Computed values

transfer of the cyclo[CCHCHCHCHCH] ligand from Ru(cyclo[CCHCHCHCHCH])(chd)* to the Ru(101̄1) surface, leaving Ru(chd)*, chd: 1,3-cyclohexadiene by rev-vdW-DF2 (remark: this method puts whole depositions too far uphill) -> reaction energy (each species adsorbed separately) -0.20 eV